Calculated properties

Q: What does ωB97M-V//ωB97X-D3(BJ) give for the gas-phase dissociation ZrCpCl⁺ → ZrCl⁺ + Cp (remark: not checked against measurements)?
A: The ΔE of dissociation at 0 K is 5.29 eV.